Simulation summary

Q: What does PBEsol give for F at the bcc Mo Σ3(110) twist grain boundary (1 solute atom per 0.84 nm²) (remark: the same calculation in r2SCAN missed its lab check)?
A: The solute segregation energy to the lowest-energy site from a substitutional site in bulk Mo (negative if bound) is -0.68 eV.